optB88-vdW run on Hf2ZrN (No. 52) finished: density of states N(E) averaged over approximately E_F ± 0.4 eV = 0.650 states/eV per atom